## amorphous HfO2 with 6.7 OH per 100 Å² of surface, reaction C3H4F3S* + H* → CF3C2H4SH at a full inhibitor layer of CF3C2H4SH (bound by CF3C2H4SH + OH* → C3H4SF3* + H2O; 3.3 per nm²), 1.19 nm² cell
transition-state theory on rev-vdW-DF2//r2SCAN+rVV10 results
remark: r2SCAN+rVV10 missed its lab check on layers' densities and losses; no saddle was found; one patch of a glass that a learned potential made; the loss may only thin the layer
log₁₀ of the net reaction rate per surface site (s⁻¹) at 150 °C, side reactions ignored: -6.1
log₁₀ of the net reaction rate per surface site (s⁻¹) at 250 °C, side reactions ignored: -1.4
log₁₀ of the net reaction rate per surface site (s⁻¹) at 350 °C, side reactions ignored: 1.8
log₁₀ of the net reaction rate per surface site (s⁻¹) at 450 °C, side reactions ignored: 4.1

## (110) face of silicon in which every outermost atom carries one hydrogen atom, reaction Ru(tmm)(CO)3 → Ru(tmm)(CO)2* + CO (Ru(tmm)(CO)3 = tricarbonyl(trimethylenemethane)ruthenium), 1.25 nm² cell, gas at 10 Pa
transition-state theory on rev-vdW-DF2//r2SCAN+rVV10 results
remark: this method missed its lab check on sticking probabilities
log₁₀ of the net reaction rate per surface site (s⁻¹) at 150 °C, side reactions ignored: -17.4
log₁₀ of the net reaction rate per surface site (s⁻¹) at 250 °C, side reactions ignored: -14.0
log₁₀ of the net reaction rate per surface site (s⁻¹) at 350 °C, side reactions ignored: -11.7
log₁₀ of the net reaction rate per surface site (s⁻¹) at 450 °C, side reactions ignored: -10.0

## wurtzite CoO(0001) with 5.7 bridging OH per nm² (a model of cobalt's native oxide), reaction O-H* + Mo(cht)(CO)3 → O-Mo(CO)3(cht·H)* (Mo(cht)(CO)3 = tricarbonyl(cycloheptatriene)molybdenum), 1.40 nm² cell, gas at 10 Pa
transition-state theory on rev-vdW-DF2//r2SCAN+rVV10 results
remark: this method missed its lab check on sticking probabilities; includes a rearrangement of the surface; the adsorbed molecule has a nearly broken bond; the product can fall back, so it assumes a further step that takes 1 s; this method nearly closes the oxide's gap; with estimated vibrations
log₁₀ of the net reaction rate per surface site (s⁻¹) at 150 °C, side reactions ignored: -10.2
log₁₀ of the net reaction rate per surface site (s⁻¹) at 250 °C, side reactions ignored: -11.1
log₁₀ of the net reaction rate per surface site (s⁻¹) at 350 °C, side reactions ignored: -11.7
log₁₀ of the net reaction rate per surface site (s⁻¹) at 450 °C, side reactions ignored: -12.1

## clean platinum (111) surface, reaction [C2H4O]H* + MoO2Cl2 → [C2H4O]MoO2Cl* + HCl at a full inhibitor layer of ethanol (bound by EtOH → C2H5O* + ½ H2; 4.2 per nm²), 1.67 nm² cell, gas at 10 Pa
transition-state theory on r2SCAN+rVV10 results
remark: not checked against measurements; an unconfirmed saddle; the reference layer relaxed to a lower form; the separated products may be too high; with estimated vibrations
log₁₀ of the net reaction rate per surface site (s⁻¹) at 550 °C, side reactions ignored: 0.9

## amorphous Al2O3 with 7.2 OH per 100 Å² of surface, reaction O-H* + MoO2Cl2 → O-MoO2Cl* + HCl at a full inhibitor layer of (dimethylamino)dimethyl(3,3,3-trifluoropropyl)silane (bound by SiMe2(C2H4CF3)(NMe2) + H* → SiC5H10F3* + C2H7N; 1.8 per nm²), less one molecule per cell,, 1.11 nm² cell, gas at 10 Pa
transition-state theory on r2SCAN+rVV10 results
remark: not checked against measurements; one patch of a glass that a learned potential made; the slab has a lower form; with estimated vibrations
log₁₀ of the net reaction rate per surface site (s⁻¹) at 250 °C, side reactions ignored: 4.1
log₁₀ of the net reaction rate per surface site (s⁻¹) at 400 °C, side reactions ignored: 4.0
log₁₀ of the net reaction rate per surface site (s⁻¹) at 550 °C, side reactions ignored: 3.5

## amorphous MoO3 with 4.1 OH per nm² (a model of molybdenum's native oxide), reaction MoCl5 → MoCl4* + Cl* at a full inhibitor layer of bis(dimethylamino)dimethylsilane (bound by SiMe2(NMe2)2 + H* → SiC4H12N* + C2H7N; 2.0 per nm²), 1.46 nm² cell, gas at 10 Pa
transition-state theory on HSE06-D3(BJ)//r2SCAN+rVV10 results
remark: not checked against measurements; a product has no bond to the surface, and might desorb; a structure isn't fully relaxed; a surface atom is drawn up, over an unknown barrier; an unconfirmed saddle; its electronic state is in doubt; one patch of a glass that a learned potential made; the product can fall back, so it assumes a further step that takes 1 s; with estimated vibrations
log₁₀ of the net reaction rate per surface site (s⁻¹) at 250 °C, side reactions ignored: -2.7
log₁₀ of the net reaction rate per surface site (s⁻¹) at 400 °C, side reactions ignored: -5.3
log₁₀ of the net reaction rate per surface site (s⁻¹) at 550 °C, side reactions ignored: -7.0

## amorphous SiO2 with 4.1 OH per 100 Å² of surface, reaction C8H18O3P* + H2O → OctPO3H2 + OH* at a full inhibitor layer of octylphosphonic acid (bound by OctPO3H2 + OH* → PC8H18O3* + H2O; 4.1 per nm²), 1.45 nm² cell, gas at 10 Pa
transition-state theory on HSE06-D3(BJ)//r2SCAN+rVV10 results
remark: r2SCAN+rVV10 missed its lab check on layers' densities and losses; a higher saddle may lie on the way; no saddle was found; one patch of a glass that a learned potential made; the loss may only thin the layer; the reference surface relaxed to a lower form; the slab has a lower form
log₁₀ of the net reaction rate per surface site (s⁻¹) at 150 °C, side reactions ignored: -3.6
log₁₀ of the net reaction rate per surface site (s⁻¹) at 250 °C, side reactions ignored: -0.9
log₁₀ of the net reaction rate per surface site (s⁻¹) at 350 °C, side reactions ignored: 1.0
log₁₀ of the net reaction rate per surface site (s⁻¹) at 450 °C, side reactions ignored: 2.1

## amorphous Si3N4, surface groups: 4.3 NH2/nm² + 4.3 NH/nm², reaction C11H19O2* + H2O → Hthd + OH* at a full inhibitor layer of 2,2,6,6-tetramethyl-3,5-heptanedione (enol) (bound by Hthd + NH2* → C11H19O2* + NH3; 1.7 per nm²), 1.16 nm² cell, gas at 10 Pa
transition-state theory on optB88-vdW//r2SCAN+rVV10 results
remark: r2SCAN+rVV10 missed its lab check on layers' densities and losses; crowded by its periodic images; its edge-sharing tetrahedra may be unusually reactive; one patch of a glass that a learned potential made; the slab has a lower form
log₁₀ of the net reaction rate per surface site (s⁻¹) at 150 °C, side reactions ignored: -7.2
log₁₀ of the net reaction rate per surface site (s⁻¹) at 250 °C, side reactions ignored: -6.0
log₁₀ of the net reaction rate per surface site (s⁻¹) at 350 °C, side reactions ignored: -5.1
log₁₀ of the net reaction rate per surface site (s⁻¹) at 450 °C, side reactions ignored: -4.5

## clean copper (111) surface, reaction Ru(PhEt)(Et-chd) → Ru(Et-chd)* + PhEt* (Ru(PhEt)(Et-chd) = (1-ethyl-1,4-cyclohexadiene)(ethylbenzene)ruthenium) at a full inhibitor layer of butanethiol (bound by BuSH → C4H9S* + ½ H2; 6.1 per nm²), 1.48 nm² cell, gas at 10 Pa
transition-state theory on r2SCAN+rVV10 results
remark: not checked against measurements; a surface atom is drawn up, over an unknown barrier; from a constrained structure, not a true saddle; its electronic state is in doubt; the final products' energy is unknown; the top may be a constrained point on the way into the layer; with estimated vibrations
log₁₀ of the net reaction rate per surface site (s⁻¹) at 150 °C, side reactions ignored: -40.6
log₁₀ of the net reaction rate per surface site (s⁻¹) at 250 °C, side reactions ignored: -32.7
log₁₀ of the net reaction rate per surface site (s⁻¹) at 350 °C, side reactions ignored: -27.3

## hydroxylated monoclinic ZrO2(-111), with 4.5 bridging OH per nm², reaction O-[C5H13O2Si]* + MoCl5 → O-MoCl4* + [C5H13O2Si]Cl* at a full inhibitor layer of trimethoxy(propyl)silane (bound by Si(nPr)(OMe)3 + H* → SiC5H13O2* + CH4O; 2.3 per nm²), less one molecule per cell,, 1.33 nm² cell, gas at 10 Pa
transition-state theory on HSE06-D3(BJ)//r2SCAN+rVV10 results
remark: not checked against measurements; an unconfirmed saddle; other bonds change too; the product can fall back, so it assumes a further step that takes 1 s; with estimated vibrations
log₁₀ of the net reaction rate per surface site (s⁻¹) at 250 °C, side reactions ignored: 4.0
log₁₀ of the net reaction rate per surface site (s⁻¹) at 400 °C, side reactions ignored: 4.1
log₁₀ of the net reaction rate per surface site (s⁻¹) at 550 °C, side reactions ignored: 3.7

## clean ruthenium (0001) surface, reaction [C6H15O3Si]* + Ru(PhEt)(Et-chd) → [C6H15O3Si]Ru(PhEt)* + Et-chd (Ru(PhEt)(Et-chd) = (1-ethyl-1,4-cyclohexadiene)(ethylbenzene)ruthenium) at a full inhibitor layer of trimethoxy(propyl)silane (bound by Si(nPr)(OMe)3 → SiC6H15O3* + ½ H2; 1.9 per nm²), 1.57 nm² cell, gas at 10 Pa
transition-state theory on r2SCAN+rVV10 results
remark: not checked against measurements; a spectator ligand has slipped on or left its metal; from a constrained structure, not a true saddle; the products lie above the transition state; with estimated vibrations
log₁₀ of the net reaction rate per surface site (s⁻¹) at 150 °C, side reactions ignored: -20.6
log₁₀ of the net reaction rate per surface site (s⁻¹) at 250 °C, side reactions ignored: -16.3
log₁₀ of the net reaction rate per surface site (s⁻¹) at 350 °C, side reactions ignored: -13.6

## clean tungsten (110) surface, reaction SiH(NMe2)3 → Si(NMe2)3* + H* (SiH(NMe2)3 = tris(dimethylamino)silane) at a full inhibitor layer of butanethiol (bound by BuSH → C4H9S* + ½ H2; 6.1 per nm²), 1.48 nm² cell, gas at 10 Pa
transition-state theory on r2SCAN+rVV10 results
remark: not checked against measurements; from a constrained structure, not a true saddle; the final products' energy is unknown; the inhibitors move aside, over an unknown barrier; with estimated vibrations
log₁₀ of the net reaction rate per surface site (s⁻¹) at 150 °C, side reactions ignored: -89.8
log₁₀ of the net reaction rate per surface site (s⁻¹) at 250 °C, side reactions ignored: -73.4
log₁₀ of the net reaction rate per surface site (s⁻¹) at 350 °C, side reactions ignored: -62.3

## amorphous Ta2O5 with 4.7 OH/nm² after CpRu(CO)2Et reacts as O-H* + RuCpEt(CO)2 → O-Ru(C5H5)(CO)2* + C2H6, reaction Ru(C5H5)(CO)2* + H2 → RuH(C5H5)(CO)2* + H* (with that H on an atom that held the fragment, and then RuC7H6O2 leaves to the gas), 1.27 nm² cell, gas at 10 Pa
transition-state theory on rev-vdW-DF2//r2SCAN+rVV10 results
remark: not checked against measurements; an upper limit; one patch of a glass that a learned potential made; the slab has a lower form
log₁₀ of the net reaction rate per surface site (s⁻¹) at 150 °C, side reactions ignored: -11.5
log₁₀ of the net reaction rate per surface site (s⁻¹) at 250 °C, side reactions ignored: -8.6
log₁₀ of the net reaction rate per surface site (s⁻¹) at 350 °C, side reactions ignored: -6.7
log₁₀ of the net reaction rate per surface site (s⁻¹) at 450 °C, side reactions ignored: -5.2

## Cu2O(100) with 5.6 bridging OH/nm² (model of native copper oxide), reaction O-[C6H11]* + Ru(EtCp)2 → O-Ru(EtCp)* + [C6H11]EtCp (Ru(EtCp)2 = bis(ethylcyclopentadienyl)ruthenium) at a full inhibitor layer of 3-hexyne (bound by hexyne + H* → C6H11*; 2.8 per nm²), 1.43 nm² cell, gas at 10 Pa
transition-state theory on r2SCAN+rVV10 results
remark: not checked against measurements; from a constrained structure, not a true saddle; the final products' energy is unknown; with estimated vibrations
log₁₀ of the net reaction rate per surface site (s⁻¹) at 150 °C, side reactions ignored: -51.4
log₁₀ of the net reaction rate per surface site (s⁻¹) at 250 °C, side reactions ignored: -41.6
log₁₀ of the net reaction rate per surface site (s⁻¹) at 350 °C, side reactions ignored: -35.0

## bare Co(0001), reaction Mo(NtBu)2(NMe2)2 → Mo(NtBu)2(NMe2)* + NMe2* (Mo(NtBu)2(NMe2)2 = bis(tert-butylimido)bis(dimethylamido)molybdenum), 1.47 nm² cell, gas at 10 Pa
transition-state theory on r2SCAN+rVV10 results
remark: this method missed its lab check on sticking probabilities; crowded by its periodic images; from a constrained structure, not a true saddle; with estimated vibrations
log₁₀ of the net reaction rate per surface site (s⁻¹) at 150 °C, side reactions ignored: 4.2
log₁₀ of the net reaction rate per surface site (s⁻¹) at 250 °C, side reactions ignored: 4.1
log₁₀ of the net reaction rate per surface site (s⁻¹) at 350 °C, side reactions ignored: 4.1
log₁₀ of the net reaction rate per surface site (s⁻¹) at 450 °C, side reactions ignored: 4.0

## clean molybdenum (110) surface, reaction MoCl5 → MoCl4* + Cl* at a full inhibitor layer of iodoethane (bound by EtI → C2H5* + I*; 2.6 per nm²), less one molecule per cell,, 1.54 nm² cell, gas at 10 Pa
transition-state theory on rev-vdW-DF2//r2SCAN+rVV10 results
remark: not checked against measurements; an upper limit; its electronic state is in doubt; the inhibitors move aside, over an unknown barrier; with estimated vibrations
log₁₀ of the net reaction rate per surface site (s⁻¹) at 250 °C, side reactions ignored: 4.1
log₁₀ of the net reaction rate per surface site (s⁻¹) at 400 °C, side reactions ignored: 4.1
log₁₀ of the net reaction rate per surface site (s⁻¹) at 550 °C, side reactions ignored: 4.0

## clean TiN (100) facet, reaction Ru(cymene)(chd) → Ru(cymene)* + chd* (Ru(cymene)(chd) = (1,3-cyclohexadiene)(p-cymene)ruthenium) at a full inhibitor layer of acetylacetone (enol) (bound by Hacac → C5H7O2* + ½ H2; 3.4 per nm²), 1.78 nm² cell, gas at 10 Pa
transition-state theory on rev-vdW-DF2//r2SCAN+rVV10 results
remark: not checked against measurements; a surface atom is drawn up, over an unknown barrier; from a constrained structure, not a true saddle; its electronic state is in doubt; the final products' energy is unknown; with estimated vibrations
log₁₀ of the net reaction rate per surface site (s⁻¹) at 150 °C, side reactions ignored: -81.1
log₁₀ of the net reaction rate per surface site (s⁻¹) at 250 °C, side reactions ignored: -66.1
log₁₀ of the net reaction rate per surface site (s⁻¹) at 350 °C, side reactions ignored: -55.8

## hydroxylated (0001) surface of hexagonal La2O3 with 10.0 OH groups per nm², reaction HfCl4 → HfCl3* + Cl* at a full inhibitor layer of butanethiol (bound by BuSH + OH* → C4H9S* + H2O; 5.8 per nm²), less one molecule per cell,, 1.20 nm² cell, gas at 10 Pa
transition-state theory on optB88-vdW//r2SCAN+rVV10 results
remark: not checked against measurements; from a constrained structure, not a true saddle; other bonds change too; the inhibitors move aside, over an unknown barrier; the product can fall back, so it assumes a further step that takes 1 s; the slab has a lower form; the surface has many forms, and lower ones may exist; the top may be a constrained point on the way into the layer; with estimated vibrations
log₁₀ of the net reaction rate per surface site (s⁻¹) at 150 °C, side reactions ignored: -1.8
log₁₀ of the net reaction rate per surface site (s⁻¹) at 250 °C, side reactions ignored: -2.0
log₁₀ of the net reaction rate per surface site (s⁻¹) at 350 °C, side reactions ignored: -2.9

## W native oxide, modeled as a-WO3 with 4.1 OH/nm², reaction O-H* + Mo(NMe2)4 → O-Mo(NMe2)3* + HNMe2 (Mo(NMe2)4 = tetrakis(dimethylamido)molybdenum), 1.46 nm² cell, gas at 10 Pa
transition-state theory on r2SCAN+rVV10 results
remark: this method missed its lab check on sticking probabilities; a lower path may exist; one patch of a glass that a learned potential made
log₁₀ of the net reaction rate per surface site (s⁻¹) at 150 °C, side reactions ignored: 4.2
log₁₀ of the net reaction rate per surface site (s⁻¹) at 250 °C, side reactions ignored: 4.1
log₁₀ of the net reaction rate per surface site (s⁻¹) at 350 °C, side reactions ignored: 4.1
log₁₀ of the net reaction rate per surface site (s⁻¹) at 450 °C, side reactions ignored: 4.1

## uncovered WC(0001) terminated by W, reaction HfCl4 → HfCl3* + Cl* at a full inhibitor layer of aniline (bound by aniline → C6H6N* + ½ H2; 3.4 per nm²), less one molecule per cell,, 0.88 nm² cell, gas at 10 Pa
transition-state theory on rev-vdW-DF2//r2SCAN+rVV10 results
remark: not checked against measurements; from a constrained structure, not a true saddle; the layer has a lower form; with estimated vibrations
log₁₀ of the net reaction rate per surface site (s⁻¹) at 150 °C, side reactions ignored: 4.2
log₁₀ of the net reaction rate per surface site (s⁻¹) at 250 °C, side reactions ignored: 4.1
log₁₀ of the net reaction rate per surface site (s⁻¹) at 350 °C, side reactions ignored: 3.9

## amorphous TiO2 with 4.1 OH per nm², carrying the product of O-H* + Ru(cymene)(chd) → O-Ru(cymene)(chd·H)*, reaction Ru(cymene)(chd·H)* + H2 → RuH(cymene)(chd·H)* + H* (with that H on an atom that held the fragment, and then RuC16H24 leaves to the gas), 1.46 nm² cell, gas at 10 Pa
transition-state theory on rev-vdW-DF2//r2SCAN+rVV10 results
remark: not checked against measurements; a lower path may exist; an upper limit; one patch of a glass that a learned potential made
log₁₀ of the net reaction rate per surface site (s⁻¹) at 150 °C, side reactions ignored: -10.5
log₁₀ of the net reaction rate per surface site (s⁻¹) at 250 °C, side reactions ignored: -7.9
log₁₀ of the net reaction rate per surface site (s⁻¹) at 350 °C, side reactions ignored: -6.1
log₁₀ of the net reaction rate per surface site (s⁻¹) at 450 °C, side reactions ignored: -4.8

## bare cubic TaN(100), distorted, reaction RuCpEt(CO)2 → RuC9H10O2* (in which its C bonds to the surface's N; RuCpEt(CO)2 = dicarbonyl(cyclopentadienyl)(ethyl)ruthenium), 1.54 nm² cell, gas at 10 Pa
transition-state theory on rev-vdW-DF2//r2SCAN+rVV10 results
remark: this method missed its lab check on sticking probabilities; a structure isn't fully relaxed; its electronic state is in doubt; the ideal slab's distortion is peculiar to this cell; the product can fall back, so it assumes a further step that takes 1 s; with estimated vibrations
log₁₀ of the net reaction rate per surface site (s⁻¹) at 150 °C, side reactions ignored: -1.8
log₁₀ of the net reaction rate per surface site (s⁻¹) at 250 °C, side reactions ignored: -1.5
log₁₀ of the net reaction rate per surface site (s⁻¹) at 350 °C, side reactions ignored: -1.2
log₁₀ of the net reaction rate per surface site (s⁻¹) at 450 °C, side reactions ignored: -1.0